DFT results

compound, space group, functional, result
MoC3OS2Cl7, "Pc, no. 7", r²SCAN+U+rVV10, E_VBM − E_VBM(opposite spin) 0.41 eV; spin splitting between the conduction band edges 0.00 eV
Nd-Cd-Ga compound NdCdGa, "P-62m, no. 189", r²SCAN, R at λ = 450 nm 58 %; R at λ = 550 nm 59 %; R at λ = 633 nm 55 %; R at λ = 650 nm 54 %
Na2Ca2(CO3)3, "Amm2, no. 38", r²SCAN shifted to the HSE06 gap, direct-transition absorption onset at α = 1 × 10⁴ cm⁻¹ 7.42 eV; calculated onset energy in excess of the band gap Eg 0.76 eV; direct-transition absorption onset at α = 10 × 10⁴ cm⁻¹ 8.33 eV; α_dir(589 nm) 0.00 per μm; theoretical maximum power conversion efficiency of a 0.5 μm thick solar cell from direct absorption 0.0 %
titanium molybdenum nitride TiMo3N4, "Pm-3m, no. 221", r²SCAN, free-carrier plasma frequency 6.07 eV; √⟨v_F²⟩ 5.11 ×10⁵ m/s; electrical resistivity times electron MFP 7.56 ×10⁻¹⁶ Ω m²; degree of transport spin polarisation 4 %
Li4Yb3Ge2N6, "C2/m, no. 12", r²SCAN, Fermi-level DOS projected onto Yb 5d orbitals (per eV per Yb atom) 0.011; Fermi-level DOS projected onto Yb 4f orbitals (per eV per Yb atom) 0.46; Fermi-level DOS projected onto Ge 4s orbitals (per eV per Ge atom) 0.001; Fermi-level DOS projected onto Ge 4p orbitals (per eV per Ge atom) 0.001; Fermi-level DOS projected onto N 2p orbitals (per eV per N atom) 0.005
Ba6IrPdAu2, R3, r²SCAN, C11 34.4 GPa; C12 19.0 GPa; C13 18.8 GPa; C33 35.2 GPa; C44 11.4 GPa; C14 -0.7 GPa
Sr-Ir-Zn compound SrIr4Zn8, "I4/mmm, no. 139", r²SCAN, formation enthalpy -0.33 eV/atom
potassium copper sulfide KCu7S4, "P1, no. 1", r²SCAN, formation enthalpy -0.38 eV/atom
CaMn7O12, Im-3, r²SCAN+U, average Bader charge of Ca 1.63 e; average Bader charge of Mn 1.85 e; average Bader charge of O -1.21 e
CaPtBi, P63mc, r²SCAN, average Bader charge of Ca 1.39 e; average Bader charge of Pt -1.27 e; average Bader charge of Bi -0.13 e
Pt-Al compound Pt2Al3, "P-3m1, no. 164", r²SCAN, number of electrons in occupied 5d states per Pt atom 9.0; centroid of the occupied Pt 5d PDOS (EF = 0) -4.48 eV; number of electrons in occupied 3p states per Al atom 2.1; centroid of the occupied Al 3p PDOS (EF = 0) -4.32 eV
Ca2GeS4, "P2_1, no. 4", r²SCAN, calculated minimum vertical gap between the valence and conduction bands 2.85 eV
Mn3Fe, Pmm2, r²SCAN, formation enthalpy 0.10 eV/atom
radium zinc phosphide RaZn2P2, "I4/mmm, no. 139", r²SCAN, calculated bandgap energy 0.27 eV
Tl2Cu(SeO3)2, "C2/m, no. 12", r²SCAN+rVV10, volume per atom 17.1 Å³/atom
Hf-Ta-Fe compound Hf3TaFe8, "R3m, no. 160", r²SCAN, site-resolved magnetic moment (Ta) -0.71 μB